compound, space group, system, theory, result
Ge3Si2C, Imm2, -, PET-OMAD-S (machine-learned potential), volume 17.5 Å³/atom
TaNi, P4/nmm, -, LDA, volume 13.8 Å³/atom
monoclinic KNaTl2I4, P2/m, uniaxial strain ε = +3% along [100], LDA, "energy relative to the unstrained cell 1.362 meV/atom; uniaxial stress, positive in tension 0.403 GPa"
In5NAs3Sb, R3m, at 2 GPa, r2SCAN, change in volume -3.150 %